Calculated properties

4H-silicon carbide (No. 186), Cl_C–N_i complex, 4H polytype, charge -1, spin 1/2, on the hexagonal site of C, about Cs symmetry, nucleus: Cl with 3 Si at 1.94 to 2.41 Å and 1 N at 2.16 Å, part of the defect, 1.94 Å from the atom with the most spin by PBEsol on HSE06 geometries → quadrupolar coupling constant CQ of chlorine-35 -12.7 MHz, ∫(ρ↑ − ρ↓) dV over the atom's Voronoi cell 0.016 electrons